Within r2SCAN+rVV10 with spin–orbit coupling, a substitutional carbon pair on neighboring S sites in opposite sublayers of substrate-free monolayer MoS2 (2H phase) (remark: such values missed their lab check) is found to have a transition level ε(0/+1) measured from the VBM of -0.26 eV, a transition level ε(0/+1) measured down from the CBM of 1.99 eV, a (+1/0) charge transition level relative to the vacuum level of -6.38 eV, a transition level ε(−1/0) measured from the VBM of 0.89 eV, a transition level ε(−1/0) measured down from the CBM of 0.84 eV and a (0/-1) charge transition level relative to the vacuum level of -5.23 eV. Within r2SCAN meta-GGA, a substitutional Mo impurity at the Cd site in zinc-blende cadmium(II) telluride (space group No. 216) (net spin 3 μB at charge +1 and 4 μB at charge 0) (remark: such values missed their lab check) is found to have a reorganization energy in charge state +1, from the optimized geometry of charge state 0 of 0.28 eV, a Huang–Rhys factor on the q = +1 potential energy surface, starting from the q = 0 structure of 35, an effective phonon energy at charge +1, +1/0 configuration coordinate of 7 meV, a reorganization energy in charge state 0, from the optimized geometry of charge state +1 of 0.26 eV, a Huang–Rhys factor on the q = 0 potential energy surface, starting from the q = +1 structure of 32 and an effective phonon energy at charge 0, +1/0 configuration coordinate of 7 meV. Within r2SCAN meta-GGA, an In atom (neighbours O at 2.04, 2.08, 2.15, 2.32 and 2.37 Å; nearest metal Zn at 3.09 Å; 2.16 Å from the defect) at an O vacancy (charge +2; the missing O was bonded to 4 In; nearest metals In at 2.2 Å, In at 2.4 Å, In at 2.5 Å, In at 2.8 Å and Zn at 3.3 Å) in amorphous oxide with a metal composition of In:Ga:Zn = 3:1:1 (remark: not checked against measurements; a learned potential made the glass; includes a lasting rearrangement of the glass; without the cell's charged background, about 0.2 eV higher per unit of positive charge; with the core hole its sign may differ) is found to have an initial-state contribution to the In 1s binding energy shift from the average over In atoms in the defect-free film of 0.36 eV and an initial-state ΔBE(In 1s) vs. the same atom without the defect of 0.28 eV. An O atom (neighbours Zn at 1.88 Å (which has 4 O), Zn at 1.98 Å (4 O), Zn at 2.01 Å (4 O), In at 2.27 Å (5 O)) in amorphous oxide with a metal composition of In:Ga:Zn = 1:1:2 (defect-free, quenched sample 7, 1 eV broadening, energy scale calibrated to ZnO's measured peak) was studied in LAK with a full core hole on r2SCAN geometries (remark: not checked against measurements; a learned potential made the glass), where its X-ray absorption cross-section σ at O K-edge peak 1 of 5 equals 0.94 Mb, its σ_peak (O K-edge, 2nd of 5 peaks) equals 0.79 Mb, its O K-edge XANES peak cross-section (peak 3 of 5) equals 0.52 Mb, its O K-edge XAS peak cross-section (peak 4 of 5) equals 0.58 Mb and its O K-edge XAS peak cross-section (peak 5 of 5) equals 0.45 Mb.